DFT results

[r2SCAN-D4//ωB97X-D3(BJ)] gas-phase O + AlH(CH3)2 abstraction product complex before dissociation into AlH(CH2)(CH3) and OH, spin multiplicity 3 (remark: not checked against measurements): enthalpy at 298 K relative to the separated reactants = -267.0 kJ/mol
[r2SCAN-D4//ωB97X-D3(BJ)] intermediate species in the vapor-phase ligand exchange of WOF4 with BCl3 producing WOClF3 and BCl2F, 2S+1 = 1, both reactant-side and product-side bonds present (remark: not checked against measurements): enthalpy at 298 K relative to the separated reactants = 4.6 kJ/mol
[r2SCAN-D4//ωB97X-D3(BJ)] post-reaction complex for the gas-phase ligand metathesis In(CH3)3 + SiF4 → In(CH3)2F + SiF3CH3, multiplicity = 1 (remark: not checked against measurements): enthalpy at 298 K relative to the separated reactants = -50.0 kJ/mol
[PBE0-D3(BJ)//ωB97X-D3(BJ)] the reactant complex of the gas-phase protolysis Sc(acac)3 + HCl → Sc(acac)2Cl + Hacac, singlet; Hacac: acetylacetone (enol), acac: acetylacetonate (remark: not checked against measurements): enthalpy at 298 K relative to the separated reactants = -37.1 kJ/mol
[ωB97M-V//ωB97X-D3(BJ) (ωB97X-V for some structures)] gas-phase adduct of Ni(CO)3 with PH3 preceding oxidative addition to form NiH(PH2)(CO)3, multiplicity = 1 (remark: not checked against measurements): enthalpy at 298 K relative to the separated reactants = -78.9 kJ/mol
[ωB97M-V//ωB97X-D3(BJ)] post-reaction complex of the abstraction Ti(CH3)Cl3 + NH2 → Ti(CH2)Cl3 + NH3 in the gas phase, spin doublet (remark: not checked against measurements): enthalpy at 298 K relative to the separated reactants = -94.7 kJ/mol
[PBE0-D3(BJ)//ωB97X-D3(BJ)] intermediate species in the vapor-phase ligand exchange of TiBr4 with Ga(CH3)3 producing Ti(CH3)Br3 and Ga(CH3)2Br, 2S+1 = 1, both reactant-side and product-side bonds present (remark: not checked against measurements): enthalpy at 298 K relative to the separated reactants = -2.5 kJ/mol
[r2SCAN-D4//ωB97X-D3(BJ)] the reactant complex of the gas-phase protolysis Cu(acac)2 + (CH3)3CNH2 → Cu((CH3)3CNH)(acac) + Hacac, doublet; Hacac: acetylacetone (enol), acac: acetylacetonate (remark: not checked against measurements): enthalpy at 298 K relative to the separated reactants = -49.8 kJ/mol